DFT results

reaction Ru(acac)2(CO)2* → Ru(CH3C(O)CC(CH3)O)(acac)(CO)2* + H* on Al-terminated RuAl(100) precovered with 22.3 Ru per nm², 1.61 nm² cell, acac: acetylacetonate | rev-vdW-DF2 (remark: this method missed its lab check on clean surfaces' barriers; the program warned about an electronic state; the search may have missed a lower arrangement of the layer) | activation barrier from the adsorbed reactant 0.83 eV | energy of the transition state relative to the gas-phase reactant -4.35 eV
the reaction AlH(CH3)2* → AlH(CH3)* + CH3* on Al/Ni-terminated NiAl(110) precovered with 3.7 (Cp) per nm², 1.64 nm² cell | r2SCAN+rVV10//rev-vdW-DF2 (remark: the same calculation in rev-vdW-DF2 missed its lab check on clean surfaces' barriers; the layer rearranges into a higher form than its reference, and a lower one may exist; the barrier may be far too high, as the path may not begin at the reactant's lowest pose) | activation barrier from the adsorbed reactant 0.37 eV
surface reaction HF(a) → F(a) + H(a) over Al-terminated Al₃Ti(110) precovered by F at 15.0 per nm², in-plane cell area 1.4 nm² | r2SCAN+rVV10//rev-vdW-DF2 (remark: the same calculation in rev-vdW-DF2 missed its lab check on clean surfaces' barriers; the surface itself rearranges; the layer rearranges into a lower form than its reference; the layer has a lower arrangement that the search missed; the barrier may be too high, as the path starts above the reactants' lowest state; counts from the reactant's rearranged layer; the top may be too high, as its layer is in a higher form than the reactant's; may include a further rebuilding of the surface; a lower path, on which other bonds change too, may exist; the saddle is mainly another motion than the bond's breaking) | activation barrier from the adsorbed reactant 1.73 eV
surface reaction RuCl₂(CO)₃_ads → RuCl(CO)₃_ads + Cl_ads on Ru(0001) with 3.9 × 10¹⁴ cm⁻² of preadsorbed CH₃, in-plane cell area 1.02 nm² | r2SCAN+rVV10//rev-vdW-DF2 (remark: the same calculation in rev-vdW-DF2 missed its lab check on clean surfaces' barriers; it may split as it lands) | activation barrier from the adsorbed reactant 0.11 eV
CH₃C(CH₂)CH₃(ads) → CH₃C(CH)CH₃(ads) + H(ads) on Al-terminated D023-ZrAl₃(110) | optB88-vdW//rev-vdW-DF2 (remark: the same calculation in rev-vdW-DF2 missed its lab check) | activation barrier from the adsorbed reactant 1.39 eV | energy of the transition state relative to the gas-phase reactant 0.43 eV
the reaction Si(CH3)3* → Si(CH3)2* + CH3* on Co(0001) | rev-vdW-DF2 (remark: this method missed its lab check) | activation barrier from the adsorbed reactant 0.39 eV
the reaction Al(N(CH3)2)* → Al* + N(CH3)2* on Al/Cu-terminated θ-CuAl2(101) | RPBE//rev-vdW-DF2 | activation barrier from the adsorbed reactant 0.44 eV
reaction TiCp2* → Ti(Cp)* + (Cp)* on N/Ti-terminated TiN(100) | optB88-vdW//rev-vdW-DF2 (remark: the same calculation in rev-vdW-DF2 missed its lab check; the saddle has no imaginary mode on a rigid slab; DFT didn't follow the whole path) | activation barrier from the adsorbed reactant 0.48 eV
surface reaction (CH₃)₃CNH₂_ads → CH₃C(CH₂)(CH₃)NH₂_ads + H_ads on Mo(110) with 10.7 × 10¹⁴ cm⁻² of preadsorbed NH, in-plane cell area 1.12 nm² | RPBE//rev-vdW-DF2 (remark: the reactant is unbound in this method, so this means little) | activation barrier from the adsorbed reactant 1.70 eV
reaction Rh(acac)(cod)* → Rh(cyclo[CH2CH2CHCHCH2CHCHCH])(acac)* + H* on Rh(111) precovered with 5.1 O per nm², 1.57 nm² cell, acac: acetylacetonate, cod: 1,5-cyclooctadiene | r2SCAN+rVV10//rev-vdW-DF2 (remark: the same calculation in rev-vdW-DF2 missed its lab check on clean surfaces' barriers; the slab's lower magnetic state isn't used) | activation barrier from the adsorbed reactant 0.84 eV | energy of the transition state less that on the clean surface, both relative to the gas 0.82 eV
Al(C₂H₅)₂I* → Al(C₂H₅)₂* + I*, Al/Cu-terminated η2-CuAl(001), axes b < c < a | r2SCAN+rVV10//rev-vdW-DF2 (remark: the same calculation in rev-vdW-DF2 missed its lab check; the saddle has no imaginary mode on a rigid slab) | activation barrier from the adsorbed reactant 0.42 eV | energy of the transition state relative to the gas-phase reactant -1.64 eV
reaction Ni(CH2CHCH2)(Cp)* → Ni(cyclo[CCHCHCHCH])(CH2CHCH2)* + H* on Ni/Si-terminated NiSi(111) precovered with 5.2 Cl per nm², in-plane cell area 1.16 nm² | rev-vdW-DF2 (remark: this method missed its lab check on clean surfaces' barriers; the layer rearranges into a higher form than its reference, and a lower one may exist; the search may have missed a lower arrangement of the layer) | activation barrier from the adsorbed reactant 1.09 eV | energy of the transition state relative to the gas-phase reactant 0.40 eV
bond-breaking step that turns adsorbed Hf(NH₂)Br₄ into adsorbed Hf(NH)Br₄ plus hydrogen adatom on Hf/N-terminated HfN(100) | rev-vdW-DF2 (remark: this method missed its lab check) | activation barrier from the adsorbed reactant 1.33 eV
dissociation of adsorbed IrCl(CO)₃ into adsorbed IrCl(CO)₂ and CO on the Al/Ir-terminated IrAl(110) surface bearing 7.8 H atoms per nm², in-plane cell area 1.02 nm² | r2SCAN+rVV10//rev-vdW-DF2 (remark: the same calculation in rev-vdW-DF2 missed its lab check on clean surfaces' barriers; a bond is so stretched that an adsorbate may be little more than its pieces; an adsorbed state may be short-lived; the layer rearranges into a higher form than its reference, and a lower one may exist; further bonds break past the saddle) | activation barrier from the adsorbed reactant 0.54 eV
the reaction MoO2Br2* → MoO2Br* + Br* on Si-terminated Mo3Si(110) precovered with 3.7 N(CH3)2 per nm², 1.35 nm² cell | optB88-vdW//rev-vdW-DF2 (remark: the same calculation in rev-vdW-DF2 missed its lab check on clean surfaces' barriers; the layer rearranges into a higher form than its reference, and a lower one may exist; the barrier may be too high, as the path starts above the reactants' lowest state; the search may have missed a lower arrangement of the layer) | activation barrier from the adsorbed reactant 0.72 eV
surface step Ir(acac)(CO)₂* → Ir(acac)(CO)* + CO* on Al-precovered Ir(111) (11.2 Al/nm²), 1.61 nm² cell, acac: acetylacetonate | rev-vdW-DF2 (remark: this method missed its lab check on clean surfaces' barriers; the surface itself rearranges; a bond is so stretched that an adsorbate may be little more than its pieces; the layer rearranges into a higher form than its reference, and a lower one may exist; it may split as it lands; the search may have missed a lower arrangement of the layer; a lower path, on which other bonds change too, may exist; DFT didn't follow the whole path) | activation barrier from the adsorbed reactant 0.67 eV